Calculated properties

Hf5Al2C3 (R-3m), +1.5% biaxial strain in the (0001) plane; PET-OMAD-S (machine-learned potential); average volume per atom: 15.8 Å^3/atom
ordered Hf$_{0.5}$Ti$_{0.5}$C (P4/mmm, tetragonal); r²SCAN; average volume per atom: 11.4 Å^3/atom
CdSSnTe (P4/mmm, tetragonal); PET-OMat-S (machine-learned potential); average volume per atom: 27.2 Å^3/atom
GeMgNSb (P3m1, trigonal); PBE; average volume per atom: 21.3 Å^3/atom
ordered Cd$_{0.25}$Hg$_{0.75}$S$_{0.25}$Te$_{0.75}$ (Pmm2, orthorhombic), +0.75% uniaxial strain parallel to [100]; PET-OMAD-S (machine-learned potential); average volume per atom: 32.1 Å^3/atom
C$_2$N$_3$Ta$_5$ (R$\bar{3}$m, rhombohedral), at 8 GPa; PBEsol; average volume per atom: 10.5 Å^3/atom
CaH$_8$Mg$_3$ (Immm, orthorhombic); PBE+D3(BJ); average volume per atom: 11.1 Å^3/atom
C$_3$Si (R3m, rhombohedral); GFN1-xTB (tight binding); average volume per atom: 8.3 Å^3/atom